First-principles data

Task: estimate the HSE06 hybrid DFT result for the (001) MgAl2GeO6 surface [#15] (d_slab = 10.0 Å).
Answer: theoretical E_g 4.45 eV